Calculated properties

Calculations on SnS<sub>2</sub> (space group No. 227) with r2SCAN yield a V/N of 23.7 Å³/atom.
With PET-OMat-S (machine-learned potential), we obtain for NbMo5Pt2 (space group P-4m2) a V/N of 16.0 Å³/atom.
With r2SCAN, we obtain for Zr2CN4 (space group P-3m1) a V/N of 12.6 Å³/atom.
With r2SCAN, we obtain for BaMgPH (space group No. 186) (-2% (0001) biaxial strain) a V/N of 22.5 Å³/atom.